Simulation summary

## AlMe3 adsorbed on bare amorphous Al2O3, coverage 0.90 per nm², reacted: split into AlC2H6 (on Al and O) and CH3 (on Al), 1 Al-C bond opened
rev-vdW-DF2//r2SCAN+rVV10 results
remark: not checked against measurements; one small patch, and a learned potential made the glass; counts from the monomer, though the vapour can be largely dimers; other products may be lower
reactive adsorption energy from the gas (negative if exothermic): -2.85 eV